DFT results

DFT-PBEsol gives Y2ZnHg (space group Fm-3m) a VRH shear modulus G of 31.35 GPa, a Hill-averaged Young's modulus of 82.00 GPa, a highest Γ-point phonon frequency of the simulation cell of 149.8 1/cm, a mixing energy relative to YZn and YHg in the Pm-3m structure of 11.93 meV/atom, a VRH Poisson's ratio of 0.308 and a longitudinal wave speed c_L in a polycrystal of 3.789 km/s. EAM (force field) gives AgCuAl2 (space group P4/mmm) (remark: doubtful: it relaxed to a cell whose proportions differ from the given one's by over 8%) a VRH shear modulus G of 40.07 GPa, a Hill-averaged Young's modulus of 108.3 GPa, an elastic constant C11 of 156.7 GPa, an elastic constant C12 of 105.6 GPa, an elastic constant C13 of 102.8 GPa and an elastic constant C33 of 156.8 GPa.